We ran rev-vdW-DF2 on the reaction SiH2F* → SiHF* + H* on Si-terminated tetragonal WSi2(112) and found that its Si-H distance in the transition state (breaking bond) is 1.66 Å, its magnitude of the transition state's imaginary frequency (rigid slab) is 92 cm-1, its net Bader charge on the adsorbate in the transition state is -0.21 e and its zero-point correction to the forward barrier is -0.06 eV. We ran rev-vdW-DF2 on the reaction SiHF* → SiF* + H* on Si/Ti-terminated C54-TiSi2(131) (axes a < b < c) and found that its Si-H distance in the transition state (breaking bond) is 2.17 Å, its magnitude of the transition state's imaginary frequency (rigid slab) is 610 cm-1, its net Bader charge on the adsorbate in the transition state is -0.67 e and its zero-point correction to the forward barrier is -0.08 eV. When the reaction SiH3I* → SiH2I* + H* on Ru/Si-terminated CsCl-type RuSi(110) is calculated with rev-vdW-DF2 (remark: it probably has a faster way to split), the Si-H distance in the transition state (breaking bond) is 3.25 Å, the magnitude of the transition state's imaginary frequency (rigid slab) is 483 cm-1, the net Bader charge on the adsorbate in the transition state is -0.07 e and the zero-point correction to the forward barrier is -0.06 eV. We ran rev-vdW-DF2 on the reaction SiH3Cl* → SiH2Cl* + H* on Si-terminated CoSi2(111) precovered with 16.1 Si per nm² (1.12 nm² cell) (remark: DFT didn't follow the whole path) and found that its Si-H distance in the transition state (breaking bond) is 1.75 Å, its magnitude of the transition state's imaginary frequency (rigid slab) is 408 cm-1, its net Bader charge on the adsorbate in the transition state is -0.28 e and its zero-point correction to the forward barrier is -0.10 eV. We ran rev-vdW-DF2 on cleavage of hydrogen from surface-bound SiHF3, with SiF3 and H both staying adsorbed, on Mo3Si(110) terminated by silicon and found that its Si-H distance in the transition state (breaking bond) is 2.08 Å, its magnitude of the transition state's imaginary frequency (rigid slab) is 294 cm-1, its net Bader charge on the adsorbate in the transition state is -0.62 e and its zero-point correction to the forward barrier is -0.05 eV. When the reaction SiHBr* → SiBr* + H* on Si-terminated hexagonal MoSi2(10-11) is calculated with rev-vdW-DF2, the Si-H distance in the transition state (breaking bond) is 1.97 Å, the magnitude of the transition state's imaginary frequency (rigid slab) is 179 cm-1, the net Bader charge on the adsorbate in the transition state is -0.28 e and the zero-point correction to the forward barrier is -0.08 eV. We ran rev-vdW-DF2 on cyclo[CH(SiH)CHCHCHCH]* ⟶ cyclo[CH(Si)CHCHCHCH]* + H* on NbSi2(10-12) with Si termination and found that its Si-H distance in the transition state (breaking bond) is 1.97 Å, its magnitude of the transition state's imaginary frequency (rigid slab) is 358 cm-1, its net Bader charge on the adsorbate in the transition state is -1.29 e and its zero-point correction to the forward barrier is -0.04 eV. We ran rev-vdW-DF2 on the SiHCl3* → SiCl3* + H* step on the Si-terminated RhSi(011) slab (MnP prototype, axes b < a < c) and found that its Si-H distance in the transition state (breaking bond) is 1.56 Å, its magnitude of the transition state's imaginary frequency (rigid slab) is 66 cm-1, its net Bader charge on the adsorbate in the transition state is -0.07 e and its zero-point correction to the forward barrier is -0.02 eV.